Computed values

a (001) superlattice of anatase TiO2 and ZrO2, 2 and 2 cation planes in turn, stress-free, space group P21/m, the ideal anatase cell's axes a ≤ b by PBEsol on r2SCAN+rVV10 geometries (remark: not checked against measurements) -> mean Born effective charge of O along a -2.88 e, mean Born effective charge of O along b -2.75 e, mean Born effective charge of O along c -2.62 e